Relaxed structures from a DFT study of EtCp adsorbed on Rh(100)

They can include metastable forms and reference structures, such as a clean host or a free molecule. Learned potentials proposed many of the starting structures, and made any amorphous part.

A slab (C7H9Rh80), relaxed in rev-vdW-DF2 with the first 48 atoms held:
96
Lattice="10.7803 0 0 0 10.7803 0 0 0 25" pbc="T T F"
Rh 0 0 6
Rh 2.695 0 6
Rh 5.39 0 6
Rh 8.085 0 6
Rh 0 2.695 6
Rh 2.695 2.695 6
Rh 5.39 2.695 6
Rh 8.085 2.695 6
Rh 0 5.39 6
Rh 2.695 5.39 6
Rh 5.39 5.39 6
Rh 8.085 5.39 6
Rh 0 8.085 6
Rh 2.695 8.085 6
Rh 5.39 8.085 6
Rh 8.085 8.085 6
Rh 1.347 1.347 7.906
Rh 4.043 1.347 7.906
Rh 6.738 1.347 7.906
Rh 9.433 1.347 7.906
Rh 1.347 4.043 7.906
Rh 4.043 4.043 7.906
Rh 6.738 4.043 7.906
Rh 9.433 4.043 7.906
Rh 1.347 6.738 7.906
Rh 4.043 6.738 7.906
Rh 6.738 6.738 7.906
Rh 9.433 6.738 7.906
Rh 1.347 9.433 7.906
Rh 4.043 9.433 7.906
Rh 6.738 9.433 7.906
Rh 9.433 9.433 7.906
Rh 0 0 9.811
Rh 2.695 0 9.811
Rh 5.39 0 9.811
Rh 8.085 0 9.811
Rh 0 2.695 9.811
Rh 2.695 2.695 9.811
Rh 5.39 2.695 9.811
Rh 8.085 2.695 9.811
Rh 0 5.39 9.811
Rh 2.695 5.39 9.811
Rh 5.39 5.39 9.811
Rh 8.085 5.39 9.811
Rh 0 8.085 9.811
Rh 2.695 8.085 9.811
Rh 5.39 8.085 9.811
Rh 8.085 8.085 9.811
Rh 1.344 1.343 11.726
Rh 4.041 1.347 11.73
Rh 9.431 1.347 11.726
Rh 6.736 1.352 11.732
Rh 1.346 4.038 11.733
Rh 4.044 4.047 11.745
Rh 9.429 4.041 11.729
Rh 6.726 4.056 11.747
Rh 1.347 6.737 11.738
Rh 4.049 6.732 11.729
Rh 6.738 6.742 11.744
Rh 9.433 6.738 11.729
Rh 1.348 9.432 11.736
Rh 4.045 9.427 11.742
Rh 6.74 9.433 11.736
Rh 9.435 9.435 11.728
Rh 2.679 2.679 13.549
Rh -0.001 0 13.555
Rh 2.689 0.008 13.553
Rh 5.392 0.009 13.55
Rh 8.084 0.002 13.556
Rh 5.388 2.676 13.554
Rh 8.087 2.695 13.554
Rh 10.777 2.695 13.553
Rh 2.699 5.39 13.596
Rh 8.105 5.388 13.551
Rh 10.77 5.385 13.551
Rh 2.706 8.061 13.606
Rh 5.389 8.094 13.608
Rh 8.107 8.094 13.551
Rh 10.772 8.087 13.552
Rh 5.406 5.368 13.68
C 3.195 5.918 15.597
C 3.261 7.397 15.567
C 4.689 7.769 15.605
C 4.576 5.398 15.725
C 5.465 6.536 15.681
H 4.536 3.247 15.832
H 7 3.93 16.043
H 6.494 6.516 16.036
H 2.382 5.426 16.148
H 2.523 7.982 16.13
H 5.02 8.686 16.103
C 4.863 4.107 16.461
C 6.309 3.903 16.904
H 4.199 4.078 17.347
H 6.424 2.923 17.388
H 6.626 4.674 17.622

A slab (C7H9Rh80), relaxed in rev-vdW-DF2 with the first 48 atoms held:
96
Lattice="10.7803 0 0 0 10.7803 0 0 0 25" pbc="T T F"
Rh 0 0 6
Rh 2.695 0 6
Rh 5.39 0 6
Rh 8.085 0 6
Rh 0 2.695 6
Rh 2.695 2.695 6
Rh 5.39 2.695 6
Rh 8.085 2.695 6
Rh 0 5.39 6
Rh 2.695 5.39 6
Rh 5.39 5.39 6
Rh 8.085 5.39 6
Rh 0 8.085 6
Rh 2.695 8.085 6
Rh 5.39 8.085 6
Rh 8.085 8.085 6
Rh 1.347 1.347 7.906
Rh 4.043 1.347 7.906
Rh 6.738 1.347 7.906
Rh 9.433 1.347 7.906
Rh 1.347 4.043 7.906
Rh 4.043 4.043 7.906
Rh 6.738 4.043 7.906
Rh 9.433 4.043 7.906
Rh 1.347 6.738 7.906
Rh 4.043 6.738 7.906
Rh 6.738 6.738 7.906
Rh 9.433 6.738 7.906
Rh 1.347 9.433 7.906
Rh 4.043 9.433 7.906
Rh 6.738 9.433 7.906
Rh 9.433 9.433 7.906
Rh 0 0 9.811
Rh 2.695 0 9.811
Rh 5.39 0 9.811
Rh 8.085 0 9.811
Rh 0 2.695 9.811
Rh 2.695 2.695 9.811
Rh 5.39 2.695 9.811
Rh 8.085 2.695 9.811
Rh 0 5.39 9.811
Rh 2.695 5.39 9.811
Rh 5.39 5.39 9.811
Rh 8.085 5.39 9.811
Rh 0 8.085 9.811
Rh 2.695 8.085 9.811
Rh 5.39 8.085 9.811
Rh 8.085 8.085 9.811
Rh 1.347 1.347 11.737
Rh 4.048 1.349 11.73
Rh 6.737 1.344 11.747
Rh 9.432 1.347 11.729
Rh 1.346 4.046 11.733
Rh 4.044 4.038 11.743
Rh 6.729 4.032 11.744
Rh 9.43 4.045 11.728
Rh 1.345 6.74 11.727
Rh 4.041 6.738 11.731
Rh 6.736 6.735 11.731
Rh 9.431 6.738 11.726
Rh 1.347 9.431 11.735
Rh 4.045 9.438 11.743
Rh 6.736 9.436 11.739
Rh 9.433 9.43 11.728
Rh 2.699 0.017 13.604
Rh 2.698 2.692 13.596
Rh 8.105 2.701 13.551
Rh 10.769 2.699 13.55
Rh 2.683 5.405 13.55
Rh 5.391 5.41 13.554
Rh 8.086 5.39 13.555
Rh 10.777 5.391 13.554
Rh -0.001 8.085 13.555
Rh 2.688 8.074 13.553
Rh 5.391 8.073 13.55
Rh 8.084 8.083 13.556
Rh 5.394 10.763 13.626
Rh 8.108 10.773 13.551
Rh 10.771 10.778 13.551
Rh 5.394 2.717 13.653
C 4.613 0.223 15.624
C 3.207 0.662 15.58
C 3.209 2.143 15.589
C 5.45 1.409 15.657
C 4.615 2.598 15.681
H 6.48 1.402 16.014
H 2.435 0.115 16.135
H 2.427 2.68 16.141
H 4.435 4.705 16.054
H 4.905 10.064 16.1
H 6.067 4.057 16.297
C 4.998 3.839 16.454
C 4.715 3.688 17.958
H 3.646 3.513 18.147
H 5.279 2.844 18.381
H 5.01 4.6 18.496

A slab (C7H9Rh80), relaxed in rev-vdW-DF2 with the first 48 atoms held:
96
Lattice="10.7803 0 0 0 10.7803 0 0 0 25" pbc="T T F"
Rh 0 0 6
Rh 2.695 0 6
Rh 5.39 0 6
Rh 8.085 0 6
Rh 0 2.695 6
Rh 2.695 2.695 6
Rh 5.39 2.695 6
Rh 8.085 2.695 6
Rh 0 5.39 6
Rh 2.695 5.39 6
Rh 5.39 5.39 6
Rh 8.085 5.39 6
Rh 0 8.085 6
Rh 2.695 8.085 6
Rh 5.39 8.085 6
Rh 8.085 8.085 6
Rh 1.347 1.347 7.906
Rh 4.043 1.347 7.906
Rh 6.738 1.347 7.906
Rh 9.433 1.347 7.906
Rh 1.347 4.043 7.906
Rh 4.043 4.043 7.906
Rh 6.738 4.043 7.906
Rh 9.433 4.043 7.906
Rh 1.347 6.738 7.906
Rh 4.043 6.738 7.906
Rh 6.738 6.738 7.906
Rh 9.433 6.738 7.906
Rh 1.347 9.433 7.906
Rh 4.043 9.433 7.906
Rh 6.738 9.433 7.906
Rh 9.433 9.433 7.906
Rh 0 0 9.811
Rh 2.695 0 9.811
Rh 5.39 0 9.811
Rh 8.085 0 9.811
Rh 0 2.695 9.811
Rh 2.695 2.695 9.811
Rh 5.39 2.695 9.811
Rh 8.085 2.695 9.811
Rh 0 5.39 9.811
Rh 2.695 5.39 9.811
Rh 5.39 5.39 9.811
Rh 8.085 5.39 9.811
Rh 0 8.085 9.811
Rh 2.695 8.085 9.811
Rh 5.39 8.085 9.811
Rh 8.085 8.085 9.811
Rh 1.349 1.349 11.731
Rh 4.045 1.346 11.728
Rh 6.739 1.351 11.725
Rh 9.432 1.353 11.728
Rh 1.349 4.047 11.747
Rh 4.043 4.041 11.735
Rh 6.742 4.043 11.731
Rh 9.445 4.055 11.746
Rh 1.343 6.734 11.731
Rh 4.041 6.737 11.741
Rh 6.74 6.738 11.73
Rh 9.436 6.74 11.745
Rh 1.346 9.431 11.741
Rh 4.042 9.432 11.738
Rh 6.737 9.436 11.725
Rh 9.429 9.434 11.732
Rh 10.769 0.013 13.546
Rh 5.404 5.389 13.549
Rh 2.699 0.018 13.563
Rh 5.399 0.001 13.55
Rh 8.085 0.002 13.553
Rh -0.001 2.676 13.552
Rh 2.705 2.681 13.55
Rh 5.392 2.695 13.556
Rh 8.086 2.696 13.556
Rh 2.714 5.393 13.609
Rh 8.069 5.391 13.551
Rh 0.007 8.098 13.606
Rh 2.682 8.069 13.606
Rh 5.401 8.092 13.553
Rh 8.068 8.096 13.553
Rh 10.761 5.378 13.657
C 1.151 5.407 15.648
C 2.421 6.125 15.594
C 2.137 7.586 15.626
C 0.653 7.715 15.601
C 0.076 6.367 15.652
H 3.02 10.406 15.69
H 1.063 4.388 16.024
H 3.309 5.742 16.108
H 9.867 6.173 16.068
H 0.17 8.538 16.14
H 4.029 8.243 16.411
C 2.956 8.421 16.603
C 2.676 9.918 16.634
H 1.609 10.15 16.759
H 3.232 10.405 17.449
H 2.753 8.006 17.613

A slab (C7H9Rh80), relaxed in rev-vdW-DF2 with the first 48 atoms held:
96
Lattice="10.7803 0 0 0 10.7803 0 0 0 25" pbc="T T F"
Rh 0 0 6
Rh 2.695 0 6
Rh 5.39 0 6
Rh 8.085 0 6
Rh 0 2.695 6
Rh 2.695 2.695 6
Rh 5.39 2.695 6
Rh 8.085 2.695 6
Rh 0 5.39 6
Rh 2.695 5.39 6
Rh 5.39 5.39 6
Rh 8.085 5.39 6
Rh 0 8.085 6
Rh 2.695 8.085 6
Rh 5.39 8.085 6
Rh 8.085 8.085 6
Rh 1.347 1.347 7.906
Rh 4.043 1.347 7.906
Rh 6.738 1.347 7.906
Rh 9.433 1.347 7.906
Rh 1.347 4.043 7.906
Rh 4.043 4.043 7.906
Rh 6.738 4.043 7.906
Rh 9.433 4.043 7.906
Rh 1.347 6.738 7.906
Rh 4.043 6.738 7.906
Rh 6.738 6.738 7.906
Rh 9.433 6.738 7.906
Rh 1.347 9.433 7.906
Rh 4.043 9.433 7.906
Rh 6.738 9.433 7.906
Rh 9.433 9.433 7.906
Rh 0 0 9.811
Rh 2.695 0 9.811
Rh 5.39 0 9.811
Rh 8.085 0 9.811
Rh 0 2.695 9.811
Rh 2.695 2.695 9.811
Rh 5.39 2.695 9.811
Rh 8.085 2.695 9.811
Rh 0 5.39 9.811
Rh 2.695 5.39 9.811
Rh 5.39 5.39 9.811
Rh 8.085 5.39 9.811
Rh 0 8.085 9.811
Rh 2.695 8.085 9.811
Rh 5.39 8.085 9.811
Rh 8.085 8.085 9.811
Rh 1.352 1.346 11.731
Rh 4.056 1.335 11.747
Rh 6.741 1.347 11.746
Rh 9.433 1.351 11.735
Rh 1.347 4.041 11.726
Rh 4.042 4.038 11.729
Rh 6.739 4.042 11.73
Rh 9.435 4.045 11.728
Rh 1.344 6.735 11.727
Rh 4.039 6.736 11.734
Rh 6.737 6.737 11.738
Rh 9.433 6.738 11.736
Rh 1.347 9.431 11.731
Rh 4.046 9.433 11.745
Rh 6.731 9.438 11.73
Rh 9.427 9.436 11.741
Rh 0.009 0.002 13.55
Rh 2.673 0.003 13.553
Rh 0.003 2.694 13.555
Rh 2.696 2.696 13.555
Rh 5.387 2.713 13.552
Rh 8.094 2.716 13.552
Rh 0 5.39 13.555
Rh 2.695 5.386 13.554
Rh 5.386 5.379 13.55
Rh 8.088 5.382 13.552
Rh 0.009 8.08 13.553
Rh 2.678 8.07 13.55
Rh 5.394 8.083 13.596
Rh 8.066 8.097 13.604
Rh 8.094 10.779 13.608
Rh 5.365 0.011 13.677
C 5.96 8.545 15.598
C 7.435 8.66 15.572
C 7.762 10.1 15.609
C 6.503 0.055 15.677
C 5.396 9.906 15.708
H 6.438 1.079 16.048
H 3.302 9.549 16.014
H 5.491 7.712 16.136
H 8.047 7.942 16.134
H 8.665 10.46 16.113
H 3.805 0.448 16.283
C 4.106 10.18 16.442
C 4.235 9.899 17.948
H 4.493 8.847 18.136
H 5.018 10.529 18.399
H 3.287 10.114 18.46

A slab (C7H9Rh80), relaxed in rev-vdW-DF2 with the first 48 atoms held:
96
Lattice="10.7803 0 0 0 10.7803 0 0 0 25" pbc="T T F"
Rh 0 0 6
Rh 2.695 0 6
Rh 5.39 0 6
Rh 8.085 0 6
Rh 0 2.695 6
Rh 2.695 2.695 6
Rh 5.39 2.695 6
Rh 8.085 2.695 6
Rh 0 5.39 6
Rh 2.695 5.39 6
Rh 5.39 5.39 6
Rh 8.085 5.39 6
Rh 0 8.085 6
Rh 2.695 8.085 6
Rh 5.39 8.085 6
Rh 8.085 8.085 6
Rh 1.347 1.347 7.906
Rh 4.043 1.347 7.906
Rh 6.738 1.347 7.906
Rh 9.433 1.347 7.906
Rh 1.347 4.043 7.906
Rh 4.043 4.043 7.906
Rh 6.738 4.043 7.906
Rh 9.433 4.043 7.906
Rh 1.347 6.738 7.906
Rh 4.043 6.738 7.906
Rh 6.738 6.738 7.906
Rh 9.433 6.738 7.906
Rh 1.347 9.433 7.906
Rh 4.043 9.433 7.906
Rh 6.738 9.433 7.906
Rh 9.433 9.433 7.906
Rh 0 0 9.811
Rh 2.695 0 9.811
Rh 5.39 0 9.811
Rh 8.085 0 9.811
Rh 0 2.695 9.811
Rh 2.695 2.695 9.811
Rh 5.39 2.695 9.811
Rh 8.085 2.695 9.811
Rh 0 5.39 9.811
Rh 2.695 5.39 9.811
Rh 5.39 5.39 9.811
Rh 8.085 5.39 9.811
Rh 0 8.085 9.811
Rh 2.695 8.085 9.811
Rh 5.39 8.085 9.811
Rh 8.085 8.085 9.811
Rh 1.35 1.346 11.741
Rh 4.045 1.348 11.733
Rh 9.434 1.347 11.738
Rh 6.739 1.351 11.725
Rh 1.346 4.043 11.731
Rh 4.043 4.048 11.729
Rh 6.736 4.046 11.725
Rh 9.43 4.041 11.728
Rh 1.346 6.741 11.745
Rh 6.733 6.738 11.73
Rh 9.431 6.735 11.734
Rh 4.03 6.751 11.746
Rh 1.353 9.429 11.73
Rh 4.039 9.435 11.746
Rh 6.735 9.433 11.729
Rh 9.434 9.432 11.74
Rh 2.705 2.708 13.547
Rh 8.072 8.084 13.549
Rh 2.69 0.017 13.609
Rh 5.409 0.011 13.553
Rh 8.075 0.006 13.553
Rh 5.39 2.698 13.553
Rh 8.075 2.696 13.55
Rh 10.777 2.713 13.564
Rh 2.695 5.372 13.552
Rh 5.389 5.391 13.556
Rh 8.083 5.39 13.555
Rh 10.77 5.377 13.551
Rh 5.408 8.086 13.551
Rh 10.765 8.09 13.603
Rh 0.013 10.762 13.604
Rh 2.712 8.07 13.66
C 1.626 8.129 15.649
C 0.32 8.789 15.588
C 0.539 10.263 15.624
C 2.015 10.457 15.605
H 10.365 2.268 15.689
C 2.652 9.139 15.655
H 1.757 7.121 16.043
H 3.657 8.989 16.05
H 2.464 0.526 16.131
H 10.236 8.369 16.116
H 9.393 0.069 16.378
C 10.456 0.28 16.593
C 10.686 1.784 16.643
H 0.959 2.049 16.813
H 10.084 2.248 17.439
H 10.65 10.642 17.603
